First-principles data

Task: estimate the GGA-PBEsol result for the (001) surface of WGe2 (Pnma) (12.8 Å film).
Answer: DOS near EF (about ±0.2 eV) 0.355 states/eV per atom

Task: estimate the GGA-PBEsol result for tetragonal CoFeTa4 (I422).
Answer: DOS near EF (about ±0.2 eV) 1.006 states/eV per atom, Hill shear modulus 70.91 GPa, E_VRH 193.5 GPa, elastic tensor component C11 344.6 GPa, elastic tensor component C12 206.1 GPa and elastic tensor component C13 168.0 GPa

Task: estimate the r2SCAN meta-GGA result for tetragonal Ga2PdPtLa (P4/nmm).
Answer: DOS near EF (about ±0.2 eV) 0.653 states/eV per atom

Q: What does HSE06 hybrid DFT give for the (11-20) surface of Zr3C (R-3m) (8.1 Å film)?
A: The DOS near EF (about ±0.2 eV) is 0.791 states/eV per atom.

Task: estimate the mBEEF result for the (010) surface of orthorhombic Ir5Cr (Cmmm) (thickness t = 22.7 Å).
Answer: DOS near EF (about ±0.2 eV) 0.848 states/eV per atom, spin polarization near the Fermi level 15.23 % and maximum atom-resolved spin moment 2.131 μ_B

Q: What does optPBE-vdW give for a (110) film of HfAu2Zn (about 9 Å thick, with Zr for the outermost Hf)?
A: The DOS near EF (about ±0.2 eV) is 0.643 states/eV per atom.

Task: estimate the GGA-PBEsol result for Cr3Rh7 (C2/m) (remark: not the ground state).
Answer: DOS near EF (about ±0.2 eV) 1.044 states/eV per atom, spin polarization near the Fermi level 25.83 %, Hill shear modulus 162.6 GPa, E_VRH 402.9 GPa, maximum atom-resolved spin moment 1.831 μ_B and Hill-averaged Poisson ratio 0.239

Task: estimate the GGA-PBEsol result for the (100) surface of Nb8Ni (I4/mmm) (19.1 Å film).
Answer: DOS near EF (about ±0.2 eV) 1.074 states/eV per atom

Task: estimate the HISS result for the (11-20) surface of trigonal AlCoRhRu (P3m1) (thickness t = 5.4 Å).
Answer: DOS near EF (about ±0.2 eV) 0.211 states/eV per atom, spin polarization near the Fermi level 5.54 % and maximum atom-resolved spin moment 2.421 μ_B

Q: What does r2SCAN meta-GGA give for the (10-10) surface of hexagonal MoTaSi (P-62m) (thickness t = 11.9 Å)?
A: The DOS near EF (about ±0.2 eV) is 0.509 states/eV per atom.

Q: What does GGA-PBEsol give for the (11-20) surface of Co5Cu (P-6m2) (3.7 Å film)?
A: The DOS near EF (about ±0.2 eV) is 1.188 states/eV per atom and the maximum atom-resolved spin moment is 1.901 μ_B.

Task: estimate the optB88-vdW result for the (101) surface of tetragonal Al2Zn4Ca (I4/mmm) (thickness t = 8.2 Å) (remark: doubtful).
Answer: DOS near EF (about ±0.2 eV) 0.421 states/eV per atom

Q: What does r2SCAN meta-GGA give for the (010) surface of monoclinic NiFe5 (C2/m) (thickness t = 14.6 Å) (remark: not the ground state)?
A: The DOS near EF (about ±0.2 eV) is 0.780 states/eV per atom, the spin polarization near the Fermi level is -63.67 % and the maximum atom-resolved spin moment is 3.048 μ_B.

Q: What does DFT-LDA give for V (Im-3m)?
A: The DOS near EF (about ±0.2 eV) is 1.802 states/eV per atom and the mean carrier speed at the Fermi energy is 3.962 10⁵ m/s.

Task: estimate the DFT-LDA result for the (110) surface of Co3Ni2Si5 (P4/mmm) (3.9 Å film) (remark: doubtful).
Answer: DOS near EF (about ±0.2 eV) 0.523 states/eV per atom

Task: estimate the WC result for the (100) surface of tetragonal La2NTe (P4/nmm) (thickness t = 9.4 Å).
Answer: DOS near EF (about ±0.2 eV) 0.540 states/eV per atom

Q: What does DFT-LDA give for the (110) surface of WRu2Ga (P4/mmm) (4.2 Å film)?
A: The DOS near EF (about ±0.2 eV) is 0.798 states/eV per atom.

Q: What does r2SCAN meta-GGA give for the (11-20) surface of Hf2PdP2 (P63/mmc) (7.8 Å film)?
A: The DOS near EF (about ±0.2 eV) is 0.349 states/eV per atom.

Q: What does SCAN+rVV10 give for the (001) surface of tetragonal Ni4CaSi2 (P4_2/mnm) (thickness t = 5.4 Å)?
A: The DOS near EF (about ±0.2 eV) is 0.471 states/eV per atom.

Q: What does GGA-PBEsol give for the (100) surface of tetragonal SnZn2AuSr (I4mm) (thickness t = 6.7 Å)?
A: The DOS near EF (about ±0.2 eV) is 0.559 states/eV per atom.

Task: estimate the SG4 result for Mn3Co2 (C2/m).
Answer: DOS near EF (about ±0.2 eV) 1.455 states/eV per atom

Task: estimate the r²SCAN+SOC result for the (100) surface of tetragonal IrRuCaSi2 (I-4m2) (thickness t = 8.2 Å).
Answer: DOS near EF (about ±0.2 eV) 0.523 states/eV per atom

Q: What does r2SCAN meta-GGA give for a (100) film of Rh2InSn (about 9 Å thick ({110} on the underlying cubic axes), with Ga for the outermost In)?
A: The DOS near EF (about ±0.2 eV) is 0.563 states/eV per atom.

Task: estimate the N12 result for the (010) surface of monoclinic La6PS5 (C2/m) (thickness t = 18.6 Å).
Answer: DOS near EF (about ±0.2 eV) 0.740 states/eV per atom